Simulation summary

We ran MACE-MPA-0 (machine-learned potential) on an Ag_Y center in beta-YDS (substitution level 1/6) and found that its substitution energy is 10.4 eV.
We ran rVV10 on Bi substituting for Te (site 1 of 3) in Mo2V2S5Te3 [P3m1] (1 in 9) and found that its substitution energy is 0.9 eV.
We ran SevenNet-0 (machine-learned potential) on a Hg_Ge center in ordered Sn0.25Ge0.75Te [No. 160] (substitution level 1/12) and found that its substitution energy is 0.1 eV.
When Te substituting for Cl in CdC4N2H4Cl2 [C2/m] (1 in 4) is calculated with DFT (r2SCAN), the substitution energy is 3.0 eV.
We ran PET-OMat-S (machine-learned potential) on Mg substituting for Sn (4-fold site) in Ba2Pd4Sn3Bi [P-4m2] (1 in 9) and found that its substitution energy is 0.2 eV.
We ran rev-vdW-DF2 on a Sb_Te center in ordered GaTe0.5Se0.5 [No. 186] (+0.8% biaxial strain in the (0001) plane, 1/8 doping) and found that its substitution energy is 1.1 eV.
When a Cu_Pd center in CoPdNi2 [No. 187] (substitution level 1/9) is calculated with DFT (r2SCAN), the substitution energy is -0.3 eV.
When a Sb_Te center (next to 3 Ti) in TiMnTe4 [No. 164] (substitution level 1/16) is calculated with PET-OMat-S (machine-learned potential) (remark: doubtful: it includes the strain energy of another functional's geometry), the substitution energy is 1.1 eV.
We ran PET-OMat-S+D3(BJ) (machine-learned potential) on a Te_P center (8-fold site) in Sr2HgP2 [No. 36] (substitution level 1/12) and found that its substitution energy is -0.6 eV.
We ran r²SCAN+SOC on an As_Bi center in Sc4BiS2 [No. 11] (substitution level 1/4) (remark: doubtful: it includes the strain energy of another functional's geometry) and found that its substitution energy is -1.3 eV.
We ran DFT (r2SCAN) on a Rb_Sr center in Sr2CaO3 [No. 164] (substitution level 1/8) and found that its substitution energy is 5.2 eV.
When Mn substituting for Ge (site 1 of 2) in Pd2Ge [P31m] (1 in 9) is calculated with DFT-LDA (remark: doubtful: it includes the strain energy of another functional's geometry), the substitution energy is 2.6 eV.
When a Bi_Ge center (site 1 of 4) in Ge4Si5C3 [No. 156] (substitution level 1/12) is calculated with DFT (r2SCAN), the substitution energy is 0.9 eV.
We ran DFT (PBEsol) on a Cd_Bi center in Cu2BiInSe4 [No. 121] (substitution level 1/4) and found that its substitution energy is -0.9 eV.
When an O_F center in Rb2PbZnF6 [No. 225] (substitution level 1/24) is calculated with DFT (r2SCAN), the substitution energy is 3.5 eV.
When Si substituting for Ge in thortveitite-type In2Ge2O7 [C2/m] (1 in 6) is calculated with r²SCAN+D3(BJ)-ATM, the substitution energy is -3.6 eV.
We ran DFT-LDA on Ga substituting for In (next to 3 As and 1 Sb) in InAl2As2Sb [Pm] (1 in 4) (remark: doubtful: it includes the strain energy of another functional's geometry) and found that its substitution energy is -0.2 eV.
We ran SOGGA on an Al_Cd center in ordered CdSnAs0.5Sb1.5 [No. 5] (substitution level 1/8) (remark: doubtful) and found that its substitution energy is 0.1 eV.
We ran SevenNet-0 (machine-learned potential) on Si substituting for Ga (site 5 of 5) in ScGa5Al2N8 [Cm] (1 in 10) and found that its substitution energy is -1.0 eV.
When Cd substituting for Sb in Sr2Pd4P3Sb [P-4m2] (1 in 4) is calculated with PET-OMAD-S (machine-learned potential), the substitution energy is 0.4 eV.
We ran DFT (r2SCAN) on S substituting for O in Sr2CoNbO6 [Fm-3m] (1 in 24) and found that its substitution energy is 4.4 eV.
We ran r²SCAN+rVV10 on a Pb_Al center (5-fold site) in Al2SiO5 [No. 58] (substitution level 1/8) and found that its substitution energy is 8.6 eV.
When Pb substituting for Ru in B2 RuAl [Pm-3m] (1 in 16) is calculated with hybrid DFT (HSE06), the substitution energy is 1.3 eV.
When a Te_Sb center (next to 4 In) in In5AlP3Sb3 [No. 8] (substitution level 1/9) is calculated with r²SCAN+D3(BJ) (remark: doubtful), the substitution energy is 0.0 eV.